r2SCAN ΔSCF on r2SCAN+rVV10 geometries predicts that a C atom (in CH3; bonded to 3 H, and to Si of the surface) of reacted AlMe2(OiPr) (split into C4H10AlClO (with Cl from the slab, with no bond to the surface) and CH3 (on Si)) on Cl-terminated Si(111) (one Cl per top-layer Si atom) (coverage 0.87 per nm²) (remark: not checked against measurements; other products may be lower) has a C 1s BE shift from the gas-phase DMAI value for C with bonds to 3 H and Al of -0.64 eV, an initial-state part of the C 1s shift (relative to C bonded to 3 H and Al in gaseous AlMe2(OiPr)) of 1.48 eV and a C 1s CLS, final-state part, vs. C bonded to 3 H and Al in AlMe2(OiPr)(g) of -2.12 eV.
HSE06 ΔSCF on r2SCAN+rVV10 geometries predicts that a C atom (bonded to 3 H and N; one of 8 alike) of intact adsorbed Hf(NMe2)4 on hydroxylated m-HfO2(-111) with 2.3 terminal OH, 2.3 bridging OH and 2.3 H2O per nm² (coverage 0.76 per nm²) (remark: not checked against measurements; at best metastable, as a reacted form is lower; a bond of the surface opens) has a C 1s CLS referenced to C bonded to 3 H and N in free Hf(NMe2)4, average of 8 like atoms of -0.85 eV.
r2SCAN ΔSCF on r2SCAN+rVV10 geometries predicts that a C atom (in C6H18N3Zr; bonded to 3 H and N; one of 6 alike) of the adsorbed product of the step O-H* + Zr(NMe2)4 → O-Zr(NMe2)3* + HNMe2 on hydroxylated w-ZnO(10-10), 3.0 OH_t + 3.0 OH_b + 3.0 H2O per nm² (coverage 0.75 per nm²) (remark: not checked against measurements; the product may have lower forms) has a ΔE_B(C 1s) referenced to the mean of 8 C atoms bonded to 3 H and N in gas-phase TDMAZ of -0.94 eV, an initial-state part of the C 1s shift (relative to C bonded to 3 H and N in gaseous Zr(NMe2)4, a mean over 8 such atoms) of -0.08 eV and a final-state effect on the C 1s BE shift relative to C bonded to 3 H and N in gaseous Zr(NMe2)4, an average over 8 such atoms of -0.86 eV.
PBEsol ΔSCF on r2SCAN+rVV10 geometries predicts that a C atom (in C5HF6O2, which has no bond to the surface; bonded to 3 F and C; one of 2 alike) of reacted hexafluoroacetylacetone (enol) (split into C5HF6O2 (with no bond to the surface) and H (on N)) on AlN(0001) with 75% NH2 and 25% NH3 on the top-layer Al sites (coverage 1.00 per nm²) (remark: not checked against measurements; the slab has an unscreened polarization field; other products may be lower) has a C 1s binding energy shift referenced to gas-phase 1,1,1,5,5,5-hexafluoro-2,4-pentanedione (C bonded to 3 F and C), mean over 2 such atoms of -3.04 eV.
HSE06 ΔSCF on r2SCAN geometries predicts that Co_i in 4H-SiC (4H polytype, charge -1, atom: C with 4 Si at 1.81 to 1.95 Å and 1 Co at 2.02 Å, 2.0 Å from the defect) (remark: such values missed their lab check) has a C 1s BE shift referenced to the same crystallographic site in the pristine host of -0.40 eV and a C 1s core-level binding energy shift relative to the average over C sites in the perfect crystal of -0.43 eV.
r2SCAN ΔSCF gives the (C_N + C_B) complex in hexagonal BN (at the measured lattice, charge 0, atom: C with 1 C at 1.37 Å and 2 B at 1.50 Å, part of the defect) (remark: such values missed their lab check) a C 1s core-level shift with respect to C_N in the -1 charge state of 2.88 eV, an initial-state C 1s binding-energy shift with respect to the C_N defect with charge -1 of 2.88 eV and a final-state component of the C 1s CLS (vs. C_N with q = -1) of 0.00 eV.
PBEsol ΔSCF on r2SCAN+rVV10 geometries gives a C atom (in C12H9Co2O6; bonded to O and Co; one of 2 alike) of reacted dicobalt hexacarbonyl tert-butylacetylene (split into C12H9Co2O6 (on Pt) and H (on Pt)) on bare Pt(111) (coverage 0.94 per nm²) (remark: not checked against measurements; other products may be lower) a core-level C 1s binding-energy shift (relative to C bonded to O and Co in gaseous CCTBA, a mean over 6 such atoms, after adding the adsorbate-free surface's work function) of -1.38 eV.
r2SCAN ΔSCF on r2SCAN+rVV10 geometries gives a C atom (in C3H9Si; bonded to 3 H and Si; one of 3 alike) of the adsorbed product of the step O-H* + SiMe3(NMe2) → O-SiMe3* + HNMe2 on hydroxyl-covered α-Al2O3(0001) bearing 5.1 bridging and 5.1 terminal OH per nm² (coverage 0.73 per nm²) (remark: not checked against measurements; the product may have lower forms) a C 1s core-level shift relative to C bonded to 3 H and one Si in gas-phase SiMe3(NMe2) of -0.40 eV, a ΔBE_initial(C 1s) vs. C bonded to 3 H and Si in SiMe3(NMe2)(g) of 0.28 eV and a final-state (relaxation) part of the C 1s binding-energy shift vs C bound to 3 H and one Si in gaseous (dimethylamino)trimethylsilane of -0.68 eV.
r2SCAN ΔSCF on r2SCAN+rVV10 geometries predicts that a C atom (in a molecule with no bond to the surface; bonded to 3 H and C; one of 4 alike) of intact adsorbed SiH2(NEt2)2 on β-Si3N4(0001) slab terminated by 6.0 NH2 and 6.0 NH per square nanometer of surface (coverage 0.67 per nm²) (remark: not checked against measurements) has a C 1s CLS referenced to C bonded to 3 H and C in the free SiH2(NEt2)2 molecule of -0.94 eV, an initial-state part of the C 1s shift (relative to C bonded to 3 H and C in gaseous SiH2(NEt2)2) of -0.08 eV and a final-state (screening) part of the C 1s shift (relative to C bonded to 3 H and C in gaseous SiH2(NEt2)2) of -0.86 eV.
HSE06 ΔSCF on r2SCAN+rVV10 geometries gives a C atom (bonded to 3 H and N; one of 8 alike) of intact adsorbed Ti(NMe2)4 on clean amorphous InGaZnO4 surface (coverage 0.86 per nm²) (remark: not checked against measurements; one small patch, and a learned potential made the glass; at best metastable, as a reacted form is lower) a ΔBE(C 1s) referenced to C with 3 H neighbors and one N neighbor in gaseous Ti(NMe2)4, 8-atom average of 0.39 eV.
r2SCAN ΔSCF on r2SCAN+rVV10 geometries gives a C atom (bonded to H, 2 C and Hf; one of 5 alike) of intact adsorbed HfCp(NMe2)3 on 0.25 ML O(hcp)/Ru(0001)-(2×2) (coverage 0.99 per nm²) (remark: not checked against measurements) a core-level C 1s binding-energy shift (relative to C bonded to H, 2 C and Hf in gaseous HfCp(NMe2)3, after adding the adsorbate-free surface's work function) of -0.13 eV.
r2SCAN ΔSCF on r2SCAN+rVV10 geometries predicts that a C atom (in C4H10AlO; bonded to 3 H and Al) of the adsorbed product of the step O-H* + AlMe2(OiPr) → O-AlMe(OiPr)* + CH4 on hydroxylated m-ZrO2(001) at a bridging OH coverage of 7.5 nm⁻² (coverage 0.93 per nm²) (remark: not checked against measurements; the product may have lower forms) has a C 1s BE shift from the gas-phase DMAI value for C with bonds to 3 H and Al of -1.43 eV, an initial-state part of the C 1s shift (relative to C bonded to 3 H and Al in gaseous AlMe2(OiPr)) of -0.35 eV and a C 1s CLS, final-state part, vs. C bonded to 3 H and Al in AlMe2(OiPr)(g) of -1.08 eV.
RPBE ΔSCF on r2SCAN+rVV10 geometries predicts that a C atom (bonded to 2 H, N and C; C-N 1.39 Å, C-C 1.51 Å) of intact adsorbed SiH3(NEt2) on Ir(111) with a quarter monolayer of O adsorbed at fcc hollows in a (2×2) pattern (coverage 0.98 per nm²) (remark: not checked against measurements; at best metastable, as a reacted form is lower) has a core-level C 1s binding-energy shift (relative to C bonded to 2 H, N and C in gaseous SiH3(NEt2), after adding the adsorbate-free surface's work function) of -1.03 eV.
r2SCAN ΔSCF on r2SCAN+rVV10 geometries predicts that a C atom (bonded to H and 2 O) of intact adsorbed HCOOH on pristine Pd(111) (coverage 0.95 per nm²) (remark: not checked against measurements) has a ΔBE(C 1s) vs. C bonded to H and 2 O in HCOOH(g) (adsorbate-free surface work function added) of -2.86 eV, an initial-state part of the C 1s shift (relative to C bonded to H and 2 O in gaseous HCOOH, after adding the adsorbate-free surface's work function) of 1.18 eV and a final-state (screening) part of the C 1s shift (relative to C bonded to H and 2 O in gaseous HCOOH, after adding the adsorbate-free surface's work function) of -4.04 eV.
RPBE ΔSCF on r2SCAN+rVV10 geometries gives a C atom (in CO; bonded to O, and to 3 Mo of the surface) of the adsorbed product of the step CCTBA → CO* + C11H10Co2O5* (CCTBA dissociates at its Co-C bond) on pristine Mo(110) (coverage 0.89 per nm²) (remark: not checked against measurements; the product may have lower forms) a core-level C 1s binding-energy shift (relative to C bonded to O and Co in gaseous CCTBA, a mean over 6 such atoms, after adding the adsorbate-free surface's work function) of -3.92 eV.
PBEsol ΔSCF on r2SCAN+rVV10 geometries gives a C atom (in C6H6N; bonded to H and 2 C, and to W of the surface; C-C 1.46 to 1.47 Å, C-surface W 2.18 Å; one of 3 alike) of the adsorbed product of the step aniline → NHPh* + H* (aniline dissociates at a bond to H) on pristine W(110) (coverage 0.88 per nm²) (remark: not checked against measurements; the product may have lower forms) a core-level C 1s binding-energy shift (relative to C bonded to H and 2 C in gaseous aniline, C-C 1.39 to 1.40 Å, after adding the adsorbate-free surface's work function) of -0.97 eV.
HSE06 ΔSCF on r2SCAN+rVV10 geometries predicts that a C atom (in C4H13N2OV; bonded to 3 H and N; one of 4 alike) of the adsorbed product of the step O-V(NMe2)3* + H2O → O-V(NMe2)2(OH)* + HNMe2 (earlier: V(NMe2)4 binds at O-H and loses NMe2 as HNMe2) on silanol-terminated SiO2 (α-cristobalite, (101) face) with 4.9 single ≡Si–OH sites per nm² (coverage 0.61 per nm²) (remark: not checked against measurements; the product may have lower forms) has a ΔBE(C 1s) vs. gas-phase CH4 (reference C bonded to 4 H) of 0.45 eV.
r2SCAN ΔSCF on r2SCAN+rVV10 geometries gives a C atom (in C9H21O3Ti; bonded to H, O and 2 C; one of 3 alike) of the adsorbed product of the step Ti(OiPr)4 → Ti(OiPr)3* + OiPr* on bare TiN(100) surface (coverage 0.86 per nm²) (remark: not checked against measurements; not fully relaxed in its magnetic state; the product may have lower forms; the hole is probably overscreened in this small cell) a core-level C 1s binding-energy shift (relative to C bonded to H, O and 2 C in gaseous Ti(OiPr)4, after adding the adsorbate-free surface's work function) of -1.28 eV and a final-state (screening) part of the C 1s shift (relative to C bonded to H, O and 2 C in gaseous Ti(OiPr)4, after adding the adsorbate-free surface's work function) of -1.89 eV.
PBEsol ΔSCF on HSE06 geometries predicts that a C atom (bonded to 1 O at 1.43 Å and 3 Si at 1.91 to 1.95 Å; 3.1 Å from the defect's centre; 0.8 Å into the 4H-SiC from the interface at the C face (000-1) of 4H-SiC) at interstitial H (charge +1; 0.1 Å into the amorphous SiO2 from the interface at the C face (000-1) of 4H-SiC) in a stack of nitrided SiO2 on the polar faces of 4H-SiC (remark: atoms' shifts narrowly missed their lab check; one small model of the interface) has a C 1s BE shift vs. the same atom without the defect of 0.52 eV, a C 1s initial-state shift referenced to the same atom without the defect of 0.55 eV and a final-state relaxation contribution to the C 1s BE shift vs. the same atom with no defect of -0.03 eV.
PBEsol ΔSCF on r2SCAN+rVV10 geometries gives a C atom (in C4H13N2OTi; bonded to 3 H and N; one of 4 alike) of the adsorbed product of the step O-Ti(NMe2)3* + H2O → O-Ti(NMe2)2(OH)* + HNMe2 (earlier: Ti(NMe2)4 binds at O-H and loses NMe2 as HNMe2) on TiO2(001) (anatase, hydroxylated, terminal OH at 4.7 nm⁻²) (coverage 0.78 per nm²) (remark: not checked against measurements; the real surface's full reconstruction is left out; the product may have lower forms) a ΔBE(C 1s) referenced to C with 3 H neighbors and one N neighbor in gaseous Ti(NMe2)4, 8-atom average of -0.01 eV.
PBEsol ΔSCF on r2SCAN+rVV10 geometries gives a C atom (bonded to H and 2 C; one of 4 alike) of intact adsorbed benzotriazole on pristine Cu(111) (coverage 1.14 per nm²) (remark: not checked against measurements) a core-level C 1s binding-energy shift (relative to C bonded to H and 2 C in gaseous benzotriazole, a mean over 4 such atoms, after adding the adsorbate-free surface's work function) of -1.21 eV.
CCSD(T) with a fixed core hole on r2SCAN+rVV10 geometries predicts that a C atom (bonded to 3 H and C) of gaseous ethylmethylamine (HNEtMe) (isolated molecule) has a ΔBE(C 1s) vs. gas-phase CH4 (reference C bonded to 4 H) of -0.25 eV.
r2SCAN ΔSCF on r2SCAN+rVV10 geometries gives a C atom (bonded to 3 H and Si; one of 2 alike) of intact adsorbed SiMe2Cl2 on pristine Rh(111) (coverage 1.01 per nm²) (remark: not checked against measurements; at best metastable, as a reacted form is lower; the hole is probably overscreened in this small cell) a core-level C 1s binding-energy shift (relative to C bonded to 3 H and Si in gaseous SiMe2Cl2, after adding the adsorbate-free surface's work function) of -0.78 eV and a final-state (screening) part of the C 1s shift (relative to C bonded to 3 H and Si in gaseous SiMe2Cl2, after adding the adsorbate-free surface's work function) of -2.04 eV.
r2SCAN ΔSCF on r2SCAN+rVV10 geometries gives a C atom (bonded to F, and to 2 Si and 2 Ti of the surface) of intact adsorbed CF on bare C54-TiSi2(001) (coverage 0.64 per nm²) (remark: not checked against measurements; the thin slab distorts; the surface is metastable, as it has a lower form; at best metastable, as a reacted form is lower) a XPS chemical shift of C 1s vs. C bonded to 4 H in CH4(g) (adsorbate-free surface work function added) of -2.35 eV, a C 1s binding-energy shift excluding final-state relaxation, with the pre-adsorption surface work function added (reference: C bonded to 4 H in gas-phase CH4) of 2.34 eV and a final-state (FS) term of the C 1s CLS (ref. C bound to 4 H in CH4 gas, adsorbate-free surface WF added) of -4.69 eV.
PBEsol ΔSCF on r2SCAN+rVV10 geometries predicts that a C atom (bonded to O and 2 C; one of 2 alike) of intact adsorbed acetylacetone (enol) on bare zinc-blende ZnS(110) (coverage 0.82 per nm²) (remark: not checked against measurements; less sure, as electrons probably drifted into a level that the hole pulls down) has a C 1s binding energy shift referenced to the C bonded to O and 2 C in gas-phase Hacac, C-O bond length 1.25 Å, C-C bond lengths 1.43 to 1.50 Å of -0.10 eV.
PBEsol ΔSCF on r2SCAN+rVV10 geometries predicts that a C atom (in C4H10Ga; bonded to 3 H and C; 2.4 Å above the adsorbate-free surface's top heavy atom) of reacted GaEt3 (split into C4H10Ga (on O) and C2H5 (on Ga)) on pristine β-Ga2O3(010) (coverage 0.73 per nm²) (remark: not checked against measurements; the surface is metastable, as it has a lower form; other products may be lower) has a C 1s core-level shift with respect to C bound to 3 H and one C in gas-phase triethylgallium of -0.26 eV.
r2SCAN ΔSCF on r2SCAN+rVV10 geometries predicts that a C atom (bonded to 2 H and 2 C; one of 2 alike) of intact adsorbed BuNH2 on pristine Co(0001) (coverage 1.19 per nm²) (remark: not checked against measurements; the hole is probably overscreened in this small cell) has a core-level C 1s binding-energy shift (relative to C bonded to 2 H and 2 C in gaseous BuNH2, a mean over 2 such atoms, after adding the adsorbate-free surface's work function) of -0.50 eV and a final-state (screening) part of the C 1s shift (relative to C bonded to 2 H and 2 C in gaseous BuNH2, a mean over 2 such atoms, after adding the adsorbate-free surface's work function) of -1.86 eV.
HSE06 ΔSCF on r2SCAN+rVV10 geometries predicts that a C atom (bonded to 3 H and C) of intact adsorbed acetic acid on pristine hexagonal La2O3(0001) (coverage 0.83 per nm²) (remark: not checked against measurements; at best metastable, as a reacted form is lower; a little less sure, as it converged slowly) has a chemical shift ΔE_b of the carbon 1s binding energy relative to carbon bonded to 3 hydrogen atoms and to carbon in AcOH vapour of -2.25 eV.
PBEsol ΔSCF on r2SCAN+rVV10 geometries predicts that a C atom (in C2H5S; bonded to 3 H and C) of reacted EtSH (split into C2H5S (on Ni) and H (on Ni)) on pristine Ni(111) (coverage 1.20 per nm²) (remark: not checked against measurements; other products may be lower; the hole is probably overscreened in this small cell) has a core-level C 1s binding-energy shift (relative to C bonded to 3 H and C in gaseous EtSH, after adding the adsorbate-free surface's work function) of -0.84 eV.